Simulation summary

| crystal | symmetry | system | functional | remark | result |
|---|---|---|---|---|---|
| MgAlON | Pca21 | temperature: 300 K | r²SCAN | - | force from third-order IFCs as % of that from second-order IFCs at classical thermal displacements 14; four-phonon scattering as a percentage of all scattering of heat-carrying phonons 3; off-diagonal contribution to lattice thermal conductivity in percent 1 |
| Bi2Te3-type In2Te3 | R-3m | - | HSE06+SOC | - | relaxation-time-normalized electrical conductivity of the undoped crystal at 300 K 110 ×10¹⁸ per Ω m s; relaxation-time-normalized electrical conductivity of the undoped crystal at 600 K 110 ×10¹⁸ per Ω m s; relaxation-time-normalized electrical conductivity of the undoped crystal at 900 K 120 ×10¹⁸ per Ω m s |
| La2W2O9 | P-1 | at 600 K | r²SCAN | - | intragrain lattice thermal conductivity along a for a grain size of 100 nm 1.3 W/m·K; intragrain lattice thermal conductivity along b for a grain size of 100 nm 1.1 W/m·K; grain-interior phonon thermal conductivity parallel to c at 100 nm grain size 1.2 W/m·K |
| ordered Hg0.75Cd0.25Te | Pmn21 | - | r2SCAN+rVV10 | - | root mean square displacement (RMSD) of Te along the crystallographic a axis at 298 K 0.161 Å; rms vibrational amplitude of Te in the b direction at 298 K 0.165 Å; u_rms of Te along c at 298 K 0.165 Å |
| Bi4MnS7 | C2/m | - | r2SCAN+rVV10 and PBEsol+U | - | low-frequency dielectric constant 86 |
| skippenite (Bi2TeSe2) | - | electron carriers | HSE06+SOC | - | thermoelectric power at 600 K and a carrier density of 1e+18 cm⁻³ -131 μV K⁻¹; thermoelectric power at 600 K and a carrier density of 1e+19 cm⁻³ -155 μV K⁻¹; thermoelectric power at 600 K and a carrier density of 1e+20 cm⁻³ -76 μV K⁻¹ |
| rock-salt CdS | - | - | r²SCAN | - | thermal expansion contribution to the band gap temperature coefficient at 300 K -0.01 meV/K; lattice expansion contribution to the zero-point renormalization of the band gap 0.00 meV; band gap shift at 300 K due to zero-point and thermal lattice expansion 0.00 meV |
| Nb2SnC MAX phase | - | - | r²SCAN | - | u_rms of Nb along c at 298 K 0.060 Å; u_rms,⊥c(Nb, 298 K) 0.061 Å; u_rms of Sn along c at 298 K 0.060 Å; u_rms,⊥c(Sn, 298 K) 0.080 Å; u_rms of C along c at 298 K 0.074 Å; u_rms,⊥c(C, 298 K) 0.069 Å |
| alpha-K2Te2 | - | - | r2SCAN+rVV10 | without LO-TO splitting | highest optical phonon frequency at Γ 178 1/cm |
| scheelite-type LuVO4 | I41/a | - | r²SCAN | - | main Raman peak position 843 1/cm; percentage contribution of the strongest mode to the total integrated Raman intensity 44; Raman scattering efficiency S of the strongest mode 950 ×10⁻⁹ per cm per sr; Raman efficiency (total) 2100 ×10⁻⁹ per cm per sr; average ion-clamped dielectric constant 4.84 |
| SrCrSeO6 | C2 | - | r2SCAN and HSE06 | - | maximum thickness-shear electromechanical coupling coefficient k² 7.2 %; highest e31,f under substrate clamping 0.78 C/m2; max. energy harvesting FoM 4.8 GPa |
| Sr4SbPO | I4mm | - | r2SCAN+rVV10 | - | root-mean-square displacement of Sr along one axis at 298 K 0.118 Å; root-mean-square displacement of Sb along one axis at 298 K 0.095 Å; root-mean-square displacement of P along one axis at 298 K 0.106 Å; root-mean-square displacement of O along one axis at 298 K 0.096 Å |